{"compound": "SiH₂I adsorbate on IrSi(011) with Si termination, indexed with axes b < a < c", "method": "rev-vdW-DF2", "remark": "some starts fell apart, so it may be short-lived", "q_Bader(ads) [e]": 0.47, "adsorption-induced work function change at a coverage of one adsorbate per 1.57 nm² [eV]": -0.26, "highest harmonic wavenumber of the adsorbate [cm^-1]": 2150}
{"compound": "reactant complex of the gas-phase oxidative addition MoCp(CO)(NO) + SiH2Cl2 → MoH(SiHCl2)Cp(CO)(NO)", "system": "calculated as a singlet", "method": "PW6B95-D3(BJ)//ωB97X-D3(BJ) (ωB97X-V for some structures)", "remark": "not checked against measurements", "enthalpy relative to the separated reactants at 298 K [kJ/mol]": -81.2}
{"compound": "tetragonal-phase (P4mm) KNbO₃(001) with IrO₂-terminated SrIrO₃(001) top and bottom contacts shorted together", "system": "17-cation-layer film, KO termination, SrIrO₃ (cubic perovskite) strained to the film lattice, abrupt monodomain model", "method": "r2SCAN+rVV10", "remark": "not checked against measurements; sensitive to spin", "dielectric displacement at the film centre [μC/cm2]": 19.6}
{"compound": "Si surface vacancy on CrB-structured ScSi(001) with mixed Sc–Si termination", "system": "surface reconstruction not considered", "method": "DFT (r2SCAN)", "remark": "not checked against measurements; may include the magnetism of the slab's underside; uses lower magnetic states in which it wasn't relaxed", "E_f^eff at 300 °C (relative to stoichiometric bulk) [eV]": 0.76}
{"compound": "SiC", "space_group": "P63mc", "system": "N on Si's site at the single Shockley stacking fault (3,1) on (0001), 4H polytype, Zhdanov numbers counted towards the Si face, charge +1", "method": "PBEsol on rescaled r2SCAN geometries (VASP)", "remark": "not checked against measurements; uncertain by about 0.005 eV from the potential step across the fault", "energy change on moving the guest from a bulk cubic site on its lower-energy side of the polar fault to the site nearest the fault plane (negative if bound) [eV]": 0.074, "energy change on moving the guest from a bulk cubic site on its lower-energy side of the polar fault to the lowest-energy site near the fault (negative if bound) [eV]": -0.014}
{"compound": "gas-phase dissociative electron attachment e⁻ + InMe(NMe2) → InMe + NMe2⁻", "method": "B2GP-PLYP-D3(BJ)//ωB97X-D3(BJ)", "remark": "not checked against measurements", "reaction threshold energy from thermochemistry at 0 K [eV]": 0.60}
{"compound": "Si₃N₄ on polar-face GaN", "system": "model's 48 N atoms bonded to three Si in the amorphous Si3N4 in a stack", "method": "PBEsol on HSE06 geometries", "remark": "atoms' shifts narrowly missed their lab check; one small model of the interface; includes this model's interface dipole", "mean initial-state N 1s BE shift vs. the mean line inside the GaN [eV]": -0.67, "initial-state N 1s XPS shift (minimum, referenced to the average peak position inside the GaN) [eV]": -1.48, "maximum initial-state N 1s binding energy with the mean line inside the GaN taken as zero [eV]": -0.06}
{"compound": "gadolinium-doped tetragonal Hf₀.₅Zr₀.₅O₂ (space group P42/nmc) with Gd on 6.25% of its cation sites and compensating vacancies on 1.56% of its O sites", "system": "polar-phase (111) in-plane lattice, ε∥ = +3%, this phase in its lowest-energy epitaxial orientation, single quasirandom Hf₁₅Zr₁₅Gd₂O₆₃ supercell", "method": "DFT (LDA)", "remark": "not checked against measurements; the tetragonal cell is distorted, and is tetragonal only on average; 4f levels left out", "calculated electronic band gap (counting any defect levels) [eV]": 3.86}
{"compound": "nitrogen substituting for oxygen in amorphous indium gallium zinc oxide (In:Ga:Zn = 1:1:2)", "method": "DD-PBE0", "remark": "a learned potential made the glass; not checked against measurements, and a related check on crystals missed", "standard deviation across sites of the reaction energy ΔE for V_O (q = 0) + ½N₂ → filled vacancy (q = -1) at EF = E_CBM [eV]": 0.52, "standard deviation across sites of the reaction energy ΔE for V_O (q = +2) + ½N₂ → filled vacancy (q = -1) at EF = E_CBM [eV]": 0.59}
{"compound": "reaction of [TaOF₃(OH)(H₂O)]⁻ with HF in water to give [TaF₄(OH)₂]⁻ and H₂O", "method": "r2SCAN-D4/SMD//B3LYP-D4 with no outer waters", "remark": "not checked against measurements, and ωB97M-V/SMD's mean absolute error on binding constants is 8.1 log units", "common logarithm of the reaction equilibrium constant at 25 °C": 10.9}
{"compound": "gas-phase dissociative electron attachment e⁻ + SnF4(NHMe2) → SnF3(NHMe2)⁻ (as loosely held pieces) + F", "method": "B2GP-PLYP-D3(BJ)//ωB97X-D3(BJ)", "remark": "not checked against measurements", "reaction threshold energy from thermochemistry at 0 K [eV]": 1.40}
{"compound": "alpha-quartz SiO₂", "system": "pair made of sulfur substituting for oxygen and phosphorus substituting for silicon, defect charge of +1", "method": "DFT (r2SCAN)", "remark": "such values missed their lab check", "initial-state chemical shift of the silicon 2p binding energy for one atom 3.6 Å from the centre of the defect, referenced to the perfect lattice [eV]": 1.34, "initial-state O 1s BE shift vs. pristine bulk (one atom at 3.8 Å from the defect center, lower-valued of 2 distinct environments there) [eV]": 0.62, "O 1s BE(defective) − BE(pristine), initial state only, single atom, higher-valued of 2 kinds of site at 3.8 Å from the defect centre [eV]": 0.69}
{"compound": "rhombohedral GeTe", "system": "arsenic interstitial", "method": "r2SCAN+rVV10", "net atomic charge of As from Bader analysis, defect charge state +1 [e]": -0.24, "net atomic charge of As from Bader analysis, defect charge state 0 [e]": -0.30, "net atomic charge of As from Bader analysis, defect charge state -1 [e]": -0.38}
{"compound": "Pt(MeCp)Me3 adsorbed on hydroxylated monoclinic HfO2(-111), with 2.3 terminal OH, 2.3 bridging OH and 2.3 H2O per nm²", "system": "molecular adsorption, coverage 0.76 nm⁻²", "method": "rev-vdW-DF2//r2SCAN+rVV10", "remark": "not checked against measurements", "binding energy to the surface (negative if bound) [eV]": -0.63}
{"compound": "Ir(111) slab with a p(2×2) array of O adatoms in threefold fcc positions (¼ monolayer)", "system": "C atom (bonded to O and Mo, and to O of the surface) of intact adsorbed Mo(CO)6, adsorbate coverage of 0.98 per nm²", "method": "RPBE ΔSCF on r2SCAN+rVV10 geometries", "remark": "its lab check passed, but had no case like this; partly dissociated, with a bond stretched by over 18%; at best metastable, as a reacted form is lower; a bond of the surface opens", "C 1s binding energy (referenced to the Fermi level, calibrated to one measured line) [eV]": 286.65}
{"compound": "H at the Ru(0001)/TiN(111) coincidence interface with Ti-terminated TiN", "system": "interfacial solute density of one atom per 1.01 nm², 16:13 surface cells in coincidence at 13.9°, TiN side strained by 0.3% and 0.3%", "method": "DFT (r2SCAN)", "remark": "not checked against measurements; an idealized interface, with no sites tried inside the TiN; the conductor would break within itself first", "free-surface segregation energy (interstitial, bulk Ru reference, solute on the TiN fracture face, negative = binding) [eV]": -1.64}
{"compound": "(0001) LaF₃", "system": "reaction La(CH3)3* → La vacancy + La(CH3)3(g) at a top La atom (originally bonded to 9 F), 1.33 nm² slab cell", "method": "HSE06-D3(BJ)//r2SCAN+rVV10", "remark": "not checked against measurements", "ΔE_des of the etch product [eV]": 4.98}
{"compound": "clean 2×1-reconstructed Si(001) surface with one Ge atom at the nearest like surface site to which the reaction site is not bonded", "system": "reaction Si2H6(g) → Si2H5* + H* (dissociative adsorption) at the two atoms of one dimer (bare Si and bare Si), in-plane supercell area 2.36 nm²", "method": "rev-vdW-DF2//r2SCAN+rVV10", "remark": "r2SCAN+rVV10 missed its lab check on barriers", "energy barrier measured from the adsorbed state [eV]": 0.28, "transition state energy with respect to the isolated reactants [eV]": -0.32, "reverse barrier [eV]": 1.95, "overall energy barrier (largest rise from any state to a later one) [eV]": 0.28}
{"compound": "TiSi2", "space_group": "Fddd", "system": "In migration by the interstitial mechanism, axes a < b < c", "method": "optB86b-vdW on r2SCAN geometries", "remark": "not checked against measurements", "Em along [101̄] [eV]": 1.51, "migration energy for three-dimensional diffusion [eV]": 1.55, "solution energy at the highest saddle point, relative to bulk In [eV]": 5.35}
{"compound": "the gas-phase reaction Bi(CF3)Cl2 → BiCl2 + CF3", "method": "ωB97M(2)//PBE0-D3(BJ)", "remark": "not checked against measurements", "ΔH_diss(298 K) of the bond [kJ/mol]": 187.7}
{"compound": "F interstitial at the coincidence-site-lattice interface between B20 CoSi(001) and N-terminated TiN(111)", "system": "interfacial solute density of one atom per 1.15 nm², 6:15 surface cells in coincidence at 0°, TiN side strained by 1.5% and -2.4%", "method": "DFT (r2SCAN)", "remark": "this method missed its lab check; an idealized interface, with no sites tried inside the TiN; may not be fully relaxed; the host has moments that may be an artifact; the interface was relaxed in a higher electronic state", "ΔW_sep per solute atom (Rice-Wang), solute on the CoSi fracture surface, negative for embrittlement [eV]": -2.19, "change in Griffith work of interfacial separation due to the solute, per unit area, solute on the CoSi free surface after cleavage [J/m²]": -0.30}
{"compound": "interstitial oxygen near the interface between amorphous SiO₂ and the underlying amorphous InGaZnO₄", "system": "at a depth of 3.0 Å in amorphous InGaZnO₄ from interface 2, bonded to 1 In + 1 O for q = +1 and to 3 In for q = -2", "method": "hybrid DFT (HSE06)", "remark": "one site in one model; includes a wider rearrangement of the stack; this method missed its lab check", "Fermi level above the amorphous InGaZnO₄ VBM at which charge states +1 and 0 have equal formation energy [eV]": 1.47, "E_CBM(a-InGaZnO₄) − ε(+1/0) [eV]": 1.16, "Fermi level above the amorphous SiO₂ VBM at which charge states +1 and 0 have equal formation energy [eV]": 2.63, "E_CBM(a-SiO₂) − ε(+1/0) [eV]": 4.84}
{"compound": "gas-phase oxidative addition WCp2 + H2O → WHCp2(OH)", "method": "transition-state theory with Eckart tunneling on PBE0-D3(BJ)//ωB97X-D3(BJ)", "remark": "the same calculation in ωB97M-V missed its lab check on rates; needs a change of spin, so may be far slower; may be far slower at low pressure; strong spin-orbit coupling is left out", "log10 of the HPL rate coefficient (cm³ molecule⁻¹ s⁻¹) on the singlet PES at 100 °C": -17.5, "log10 of the HPL rate coefficient (cm³ molecule⁻¹ s⁻¹) on the singlet PES at 200 °C": -16.8, "log10 of the HPL rate coefficient (cm³ molecule⁻¹ s⁻¹) on the singlet PES at 300 °C": -16.3, "log10 of the HPL rate coefficient (cm³ molecule⁻¹ s⁻¹) on the singlet PES at 400 °C": -15.9}
{"compound": "c-Si", "system": "substitutional silver, charge -1, spin 1, about C3v symmetry, nucleus: Si with 3 Si at 2.32 to 2.35 Å and 1 Ag at 2.46 Å, 2.46 Å from the atom with the most spin, mean of 3 alike", "method": "r2SCAN on HSE06 geometries", "remark": "the ground state is unsure; the isotropic part lacks core polarization", "Fermi-contact hyperfine coupling a for silicon-29 [MHz]": -77.3, "²⁹Si anisotropic HFCC A_aniso (A∥ = A_iso + 2A_aniso) [MHz]": -16.4}
{"compound": "gaseous InO⁺", "system": "triplet, in loosely held pieces, cation of: indium monoxide", "method": "ωB97M-V//ωB97X-D3(BJ)", "remark": "the singlet is spin-contaminated, so the true gap is probably about twice this", "E(singlet) − E(triplet) [eV]": 0.60}
{"compound": "unsupported 6-cation-layer ZrO₂ (001) slab cleaved from the monoclinic P21/c phase", "system": "zero adsorbate coverage", "method": "r2SCAN+rVV10", "remark": "not checked against measurements", "cation Bader charge averaged over cation layer 1 on both sides (layer 1 = outermost) [e]": 2.60, "cation Bader charge averaged over cation layer 2 on both sides (layer 1 = outermost) [e]": 2.67, "cation Bader charge averaged over cation layer 3 on both sides (layer 1 = outermost) [e]": 2.67}
{"compound": "Te-doped Si₃Ge (P-4m2, 1.5×10²¹ cm⁻³, 12.5% of Ge sites substituted)", "system": "atomically ordered alloy, neutral dopants on a regular lattice, r2SCAN cell of the dopant-free crystal, SOC off", "method": "LAK on r2SCAN geometries", "remark": "the same calculation in HSE06 missed its lab check", "c-axis electron conductivity mass of the pristine host under equivalent rigid-band n-type doping [m0]": 0.530, "m_opt,⊥c (undoped host, RBA, matched electron concentration) [m0]": 0.445}
{"compound": "aqueous cleavage of the Sb-O bond of Sb(OH)2-OSb(OH)2 (a cluster model of the native oxide of a III-V compound of Sb) by HF", "system": "3 additional explicit water molecules, 1 M etchant, associative mechanism, second alternative to the lowest pathway found", "method": "ωB97M-V/SMD//B3LYP-D4", "remark": "this method missed its lab check; rough, as a constrained structure stands in for a saddle", "maximum Gibbs energy rise from the reactants or any minimum to a later transition state at 25 °C [kJ/mol]": 52.1}
{"compound": "the reaction Al(iPr-amd)I2* → Al(iPr-amd)I* + I* on Al/Co-terminated CoAl(110)", "system": "iPr-amd: N,N'-diisopropylacetamidinate", "method": "harmonic transition-state theory on r2SCAN+rVV10//rev-vdW-DF2", "remark": "the same calculation in rev-vdW-DF2 missed its lab check on barriers; the program warned about an electronic state; the slab's lower magnetic state isn't used", "log10 of the reactive sticking probability at 300 °C": 0.0}
{"compound": "TiCl₄ + (CH₃)₂NNH₂ → Ti(CH₃N(CH₃)NH)Cl₃ + HCl (protonolysis, gas phase)", "method": "CCSD(T)//ωB97X-D3(BJ)", "remark": "the same calculation in ωB97M-V missed its lab check on transition metals' reaction enthalpies", "ΔH of reaction at 298 K [kJ/mol]": -18.3}
{"compound": "cubic AlNi", "space_group": "Pm3̄m", "system": "shear plane (112), shear direction [1̄1̄1], remaining stresses zero", "method": "DFT (r2SCAN)", "relative volume change at 21% shear strain [%]": 0.8, "relative volume change at 24.5% shear strain [%]": 1.0, "relative volume change at 28% shear strain [%]": 1.2, "relative volume change at 31.5% shear strain [%]": 1.3, "relative volume change at 35% shear strain [%]": 1.5, "relative volume change at 38.5% shear strain [%]": 1.7}
{"compound": "dissociative electron attachment to gas-phase TeH(SiH₃) yielding Te(SiH₃)⁻ + H", "method": "CCSD(T)//ωB97X-D3(BJ)", "remark": "not checked against measurements", "reaction threshold energy from thermochemistry at 0 K [eV]": 0.34}